With MACE-MPA-0 (machine-learned potential), we obtain for a sheet of WMoSe4 (remark: without LO-TO splitting) a highest-frequency Γ mode without LO–TO splitting of 316 cm⁻¹. With PBE, we obtain for WVO₄ [Pmma] (under uniaxial strain of +1% in the [100] direction) an a-axis length of 5.866 Å, a lattice parameter b of 3.947 Å, a cell parameter along the c axis of 9.073 Å, a density of 4.723 g/cm³, an average nearest-neighbor distance of 1.872 Å and a shortest center-to-vertex distance in the W coordination polyhedron of 1.883 Å. Calculations on In₄GaP₃Sb₂ [Cm] with PBE (remark: doubtful: it includes the strain energy of another functional's geometry) yield a formation energy per atom of -0.2 eV atom⁻¹. With PBE0, we obtain for ScGe₂SbTe₅ [P3m1] a theoretical lowest direct band-gap energy E_dir of 1.274 eV. With PBE+D3(BJ), we obtain for W2Mo2S7Se [Pm] a formation energy per atom of -0.9 eV atom⁻¹. With PBE+D3(BJ), we obtain for PbSi₅C₆ [P31m] an average volume per atom of 11 Å³/atom. With SCAN, we obtain for zinc-blende ZrC [F4̄3m] a theoretical electronic band gap of 0.7 eV. With AM05, we obtain for K2CuFeH6 [P4/mmm] an electronic density of states near the Fermi level (within about 0.2 eV) of 0.464 states/eV per atom, a spin polarisation in the vicinity of the Fermi level of -80.08 % and a largest on-site spin moment of 1.982 μ_B.